r2SCAN+rVV10//rev-vdW-DF2 gives the decomposition of adsorbed BN(C(CH<sub>3</sub>)(NCH<sub>3</sub>))(CH<sub>3</sub>) to adsorbed Me-amd and an adsorbed boron atom on Ru(10-15) (Me-amd: N,N'-dimethylacetamidinate) (remark: the same calculation in rev-vdW-DF2 missed its lab check) an activation energy from the adsorbed reactant of 0.85 eV. r2SCAN+rVV10//rev-vdW-DF2 predicts that the reaction Ti(N(CH3)2)2Cl2* → Ti(CH3NCH2)(N(CH3)2)Cl2* + H* on Si-terminated C54-TiSi2(111) (remark: the same calculation in rev-vdW-DF2 missed its lab check; the barrier may be too low, as DFT didn't follow the whole path) has an activation energy from the adsorbed reactant of 1.31 eV and an apparent activation energy relative to the gas-phase reactant of -0.54 eV.